- barium magnesium hydride (Ba2MgH6) (P-3m1, #164): r²SCAN (remark: without LO-TO splitting) highest Γ-point phonon frequency 1231 1/cm
- Ag2CdSiTe3Se (Cm, #8), free holes: r2SCAN + spin-orbit coupling (remark: The undoped crystal's own electrons and holes change the coefficient by 10 μV/K or more up to 10¹⁸ per cm³ at 600 K and up to 10¹⁹ at 900 K, and the second set's often at heavier doping and lower temperature too. Those values hang on the gap, and on giving electrons and holes the same relaxation time. r2SCAN usually makes a gap too narrow. HSE06 gives these bands a gap of 1.01 eV) maximum PF/τ at room temperature 12 ×10¹⁰ W/(m K² s), maximum PF/τ at 600 K 32 ×10¹⁰ W/(m K² s), maximum PF/τ at 900 K 48 ×10¹⁰ W/(m K² s)
- VO(SeO3) (P21/c), at 600 K: r2SCAN+U median v_g of heat-carrying phonons along the κ_max direction 3.0 km s⁻¹, median lifetime of phonons carrying heat along the best-conducting direction 3.1 ps
- B1 strontium telluride, conduction electrons: HSE06 + spin-orbit coupling thermoelectric power at 900 K and a carrier density of 1e+18 cm⁻³ -621 μV K⁻¹, thermoelectric power at 900 K and a carrier density of 1e+19 cm⁻³ -423 μV K⁻¹, thermoelectric power at 900 K and a carrier density of 1e+20 cm⁻³ -231 μV K⁻¹, thermoelectric power at 900 K and a carrier density of 1e+21 cm⁻³ -79 μV K⁻¹
- Ga2GeO5 (Cmcm, #63): r²SCAN formation energy from the elements -1.93 eV per atom
- Cs2GeCl6 (Fm-3m), at 300 K: r2SCAN+rVV10 cubic anharmonic force as a percentage of the harmonic force at classical thermal displacements 21, 4ph percentage of the scattering rate of heat-carrying modes 15, tunnelling contribution as a percentage of thermal conductivity 10
- NaH3Se2O6 (sodium trihydrogen selenite) (P21/c, #14): r²SCAN (remark: has imaginary modes) high-frequency dielectric constant 2.80, refractive index n 1.67, refractive index anisotropy (Δn) 0.055, reflectivity below the band gap 0.063, optical polarizability 12.8 Å³ per formula unit, highest infrared-active longitudinal optical mode frequency 2894 1/cm
- calcium tin arsenide (Ca5Sn2As6) (Pbam, #55): r2SCAN and r2SCAN+rVV10 high-frequency dielectric constant 11.1, ε_ionic 8.34, refractive index n 3.33, refractive index anisotropy (Δn) 0.163, reflectivity below the band gap 0.289, optical polarizability 60.8 Å³ per formula unit
- barium calcium tin selenide (Ba2CaSnSe4) (P2/m, #10): r2SCAN and r2SCAN+rVV10 high-frequency dielectric constant 6.62, ε_ionic 28.6, refractive index n 2.57, refractive index anisotropy (Δn) 0.104, reflectivity below the band gap 0.194, optical polarizability 38.8 Å³ per formula unit
- calcium hafnium zirconium nitride (Ca2HfZrN4) (P2/m, #10): r²SCAN wavenumber shift per unit pressure of the highest-lying mode 3.6 cm-1/GPa, mode Grüneisen parameter of the highest-frequency phonon 1.01, lowest Grüneisen parameter among modes from 50 cm-1 upward 0.86, bulk modulus B 178 GPa
- skutterudite cobalt triantimonide: r²SCAN wavenumber shift per unit pressure of the highest-lying mode 5.6 cm-1/GPa, mode Grüneisen parameter of the highest-frequency phonon 1.92, lowest Grüneisen parameter among modes from 50 cm-1 upward 0.3, bulk modulus B 92 GPa [measured: bulk modulus = 90 GPa (skutterudite, 298 K, 99% dense)]
- YZnSbO (P4/nmm, #129), T = 600 K: r²SCAN cubic anharmonic force as a percentage of the harmonic force at classical thermal displacements 27, 4ph percentage of the scattering rate of heat-carrying modes 20, tunnelling contribution as a percentage of thermal conductivity 16